Calculated properties

| Crystal | Symmetry | Theory | Result |
|---|---|---|---|
| B<sub>2</sub>AsP | P-4m2 | QSGW | strong-absorption edge at α = 10 × 10⁴ cm⁻¹ 4.220 eV; power reflection coefficient at 589 nm 25.39 %; refractive index at 589 nm 3.032; 589 nm extinction coefficient 0.003; refractive index at 193 nm 5.078; 193 nm extinction coefficient 2.313 |
| Ti<sub>4</sub>Co<sub>3</sub>IrGe<sub>4</sub> | Pm | HSE06 | E<sub>f</sub> -0.6 eV atom⁻¹ |